- cubic ordered Cd<sub>2</sub>Sn<sub>0.5</sub>Si<sub>0.5</sub>O<sub>4</sub> (#216): r2SCAN density 6.651 g/cm³, average nearest-neighbor distance 1.944 Å, unit-cell edge length a 8.977 Å, ⟨d<sub>NN</sub>⟩ (Cd site, 6-fold coordination) 2.324 Å